First-principles data

We ran a mean-field microkinetic model on RPBE//rev-vdW-DF2 (worse than guessing on published processes) on thermal ALD of TaSi2 on Si-terminated TaSi2(10-12) using TaI5 and then SiH3CH3 (doses: 10 Pa for 2 s then 100 Pa for 10 s, with 5 s purges) (remark: this model missed its lab check; growth from the precursor alone may be false; saturation is unsure, as dense layers rebuild the surface; no growth of TaSi2; that may be false, as this functional puts deposition too far uphill) and found that its net Si growth per cycle (300 °C) is 0.035 atoms/nm² and its net Ta growth per cycle (300 °C) is 0.017 atoms/nm².

We ran a mean-field microkinetic model on optB88-vdW//rev-vdW-DF2 (worse than guessing on published processes) on thermal ALD of TiSi2 on Si-terminated C54-TiSi2(111) using a Ti(CH3)Cl3/SiH4/H2 pulse sequence (doses: 10 Pa for 2 s then 100 Pa for 10 s then 100 Pa for 10 s, with 5 s purges) (remark: this model missed its lab check; the model has no sink for the precursor's carbon, so any that stays limits growth; saturation is unsure, as dense layers rebuild the surface; no growth of TiSi2, with solid SiC favoured; that may be false, as this functional puts deposition too far uphill) and found that its net Si growth per cycle (100 °C) is 0.00 atoms/nm², its net Ti growth per cycle (100 °C) is 0.00 atoms/nm², its net Si growth per cycle (200 °C) is 0.00 atoms/nm², its net Ti growth per cycle (200 °C) is 0.00 atoms/nm², its net Si growth per cycle (300 °C) is 0.00 atoms/nm² and its net Ti growth per cycle (300 °C) is 0.00 atoms/nm².

When thermal ALD of WSi2 on Si-terminated tetragonal WSi2(112) from W(CH3)6, then Si2H6 (doses: 10 Pa for 2 s then 100 Pa for 10 s, with 5 s purges) is calculated with a mean-field microkinetic model on rev-vdW-DF2 (worse than guessing on published processes) (remark: this model missed its lab check; growth from the precursor alone may be false; the model has no sink for the precursor's carbon, so any that stays limits growth; saturation is unsure, as dense layers rebuild the surface; no growth of WSi2, with solid C favoured; that may be false, as this functional puts deposition too far uphill; not yet steady), the net Si growth per cycle (200 °C) is 0.0061 atoms/nm² and the net W growth per cycle (200 °C) is 0.00 atoms/nm².